Simulation summary

* Ba5Er8Zn4O21 (I4/m, tetragonal): r²SCAN compression modulus 137 GPa
* LaPd4Al (Cmmm, orthorhombic): r²SCAN reflectivity for light of wavelength 450 nm 52 %, reflectivity for light of wavelength 550 nm 57 %, reflectivity for light of wavelength 633 nm 59 %, reflectivity for light of wavelength 650 nm 59 %